Simulation summary

binary-encounter-Bethe (BEB) theory on G0W0 levels//ωB97X-D3(BJ) predicts that gaseous Rh(PH3) (name: (phosphine)rhodium) (remark: not checked against measurements) has an electron-impact ionisation rate coefficient for Maxwellian electrons at kT = 2 eV of 1.6e-15 m³/s, an electron-impact ionisation rate coefficient for Maxwellian electrons at kT = 3 eV of 8.2e-15 m³/s, an electron-impact ionisation rate coefficient for Maxwellian electrons at kT = 5 eV of 3.5e-14 m³/s and an electron-impact ionisation rate coefficient for Maxwellian electrons at kT = 10 eV of 1.3e-13 m³/s. binary-encounter-Bethe (BEB) theory on G0W0 levels//ωB97X-D3(BJ) predicts that gaseous BeI2 (name: beryllium diiodide) (remark: not checked against measurements) has an electron-impact ionisation rate coefficient for Maxwellian electrons at kT = 2 eV of 5.8e-16 m³/s, an electron-impact ionisation rate coefficient for Maxwellian electrons at kT = 3 eV of 4.5e-15 m³/s, an electron-impact ionisation rate coefficient for Maxwellian electrons at kT = 5 eV of 2.6e-14 m³/s and an electron-impact ionisation rate coefficient for Maxwellian electrons at kT = 10 eV of 1.1e-13 m³/s. binary-encounter-Bethe (BEB) theory on G0W0 levels//ωB97X-D3(BJ) predicts that gaseous Sn(NMe2)3 (name: tris(dimethylamido)tin) (remark: not checked against measurements) has an electron-impact ionisation rate coefficient for Maxwellian electrons at kT = 2 eV of 1.6e-15 m³/s, an electron-impact ionisation rate coefficient for Maxwellian electrons at kT = 3 eV of 9.6e-15 m³/s, an electron-impact ionisation rate coefficient for Maxwellian electrons at kT = 5 eV of 5.1e-14 m³/s and an electron-impact ionisation rate coefficient for Maxwellian electrons at kT = 10 eV of 2.4e-13 m³/s. binary-encounter-Bethe (BEB) theory on G0W0 levels//ωB97X-D3(BJ) gives gaseous AlH2I (name: dihydridoiodoaluminium) (remark: not checked against measurements) an electron-impact ionisation rate coefficient for Maxwellian electrons at kT = 2 eV of 4.3e-16 m³/s, an electron-impact ionisation rate coefficient for Maxwellian electrons at kT = 3 eV of 3.3e-15 m³/s, an electron-impact ionisation rate coefficient for Maxwellian electrons at kT = 5 eV of 1.9e-14 m³/s and an electron-impact ionisation rate coefficient for Maxwellian electrons at kT = 10 eV of 8.6e-14 m³/s. binary-encounter-Bethe (BEB) theory on G0W0 levels//ωB97X-D3(BJ) gives gaseous InI2 (name: indium diiodide) (remark: not checked against measurements) an electron-impact ionisation rate coefficient for Maxwellian electrons at kT = 2 eV of 1.1e-15 m³/s, an electron-impact ionisation rate coefficient for Maxwellian electrons at kT = 3 eV of 7e-15 m³/s, an electron-impact ionisation rate coefficient for Maxwellian electrons at kT = 5 eV of 3.6e-14 m³/s and an electron-impact ionisation rate coefficient for Maxwellian electrons at kT = 10 eV of 1.5e-13 m³/s. binary-encounter-Bethe (BEB) theory on G0W0 levels//ωB97X-D3(BJ) predicts that gaseous SiF(NH2)2 (name: diamidofluorosilicon) (remark: not checked against measurements) has an electron-impact ionisation rate coefficient for Maxwellian electrons at kT = 2 eV of 3.2e-16 m³/s, an electron-impact ionisation rate coefficient for Maxwellian electrons at kT = 3 eV of 2.2e-15 m³/s, an electron-impact ionisation rate coefficient for Maxwellian electrons at kT = 5 eV of 1.3e-14 m³/s and an electron-impact ionisation rate coefficient for Maxwellian electrons at kT = 10 eV of 6.4e-14 m³/s. binary-encounter-Bethe (BEB) theory on G0W0 levels//ωB97X-D3(BJ) gives gaseous Pt(OH)(hfac) (name: (hexafluoroacetylacetonato)(hydroxo)platinum) (remark: not checked against measurements) an electron-impact ionisation rate coefficient for Maxwellian electrons at kT = 2 eV of 4.6e-16 m³/s, an electron-impact ionisation rate coefficient for Maxwellian electrons at kT = 3 eV of 3.7e-15 m³/s, an electron-impact ionisation rate coefficient for Maxwellian electrons at kT = 5 eV of 2.5e-14 m³/s and an electron-impact ionisation rate coefficient for Maxwellian electrons at kT = 10 eV of 1.4e-13 m³/s. binary-encounter-Bethe (BEB) theory on G0W0 levels//ωB97X-D3(BJ) gives gaseous RuH(hfac)(CO)2 (name: dicarbonyl(hexafluoroacetylacetonato)hydridoruthenium) (remark: not checked against measurements) an electron-impact ionisation rate coefficient for Maxwellian electrons at kT = 2 eV of 4.2e-16 m³/s, an electron-impact ionisation rate coefficient for Maxwellian electrons at kT = 3 eV of 3.6e-15 m³/s, an electron-impact ionisation rate coefficient for Maxwellian electrons at kT = 5 eV of 2.6e-14 m³/s and an electron-impact ionisation rate coefficient for Maxwellian electrons at kT = 10 eV of 1.6e-13 m³/s. binary-encounter-Bethe (BEB) theory on G0W0 levels//ωB97X-D3(BJ) gives gaseous YCl3(PH3) (name: trichloro(phosphine)yttrium) (remark: not checked against measurements) an electron-impact ionisation rate coefficient for Maxwellian electrons at kT = 2 eV of 4.6e-16 m³/s, an electron-impact ionisation rate coefficient for Maxwellian electrons at kT = 3 eV of 4.3e-15 m³/s, an electron-impact ionisation rate coefficient for Maxwellian electrons at kT = 5 eV of 2.9e-14 m³/s and an electron-impact ionisation rate coefficient for Maxwellian electrons at kT = 10 eV of 1.5e-13 m³/s. binary-encounter-Bethe (BEB) theory on G0W0 levels//ωB97X-D3(BJ) predicts that gaseous Cu(acac)(CO) (name: (acetylacetonato)(carbonyl)copper) (remark: not checked against measurements) has an electron-impact ionisation rate coefficient for Maxwellian electrons at kT = 2 eV of 6.1e-16 m³/s, an electron-impact ionisation rate coefficient for Maxwellian electrons at kT = 3 eV of 4.3e-15 m³/s, an electron-impact ionisation rate coefficient for Maxwellian electrons at kT = 5 eV of 2.6e-14 m³/s and an electron-impact ionisation rate coefficient for Maxwellian electrons at kT = 10 eV of 1.4e-13 m³/s. binary-encounter-Bethe (BEB) theory on G0W0 levels//ωB97X-D3(BJ) gives gaseous ZnMeI (name: iodo(methyl)zinc) (remark: not checked against measurements) an electron-impact ionisation rate coefficient for Maxwellian electrons at kT = 2 eV of 5.2e-16 m³/s, an electron-impact ionisation rate coefficient for Maxwellian electrons at kT = 3 eV of 3.8e-15 m³/s, an electron-impact ionisation rate coefficient for Maxwellian electrons at kT = 5 eV of 2.1e-14 m³/s and an electron-impact ionisation rate coefficient for Maxwellian electrons at kT = 10 eV of 9.6e-14 m³/s. binary-encounter-Bethe (BEB) theory on Hartree-Fock orbitals with an ωB97M-V threshold gives gaseous SiCl3(hfac) (name: trichloro(hexafluoroacetylacetonato)silane) (remark: not checked against measurements) an electron-impact ionisation rate coefficient for Maxwellian electrons at kT = 2 eV of 1.8e-16 m³/s, an electron-impact ionisation rate coefficient for Maxwellian electrons at kT = 3 eV of 2e-15 m³/s, an electron-impact ionisation rate coefficient for Maxwellian electrons at kT = 5 eV of 1.8e-14 m³/s and an electron-impact ionisation rate coefficient for Maxwellian electrons at kT = 10 eV of 1.2e-13 m³/s.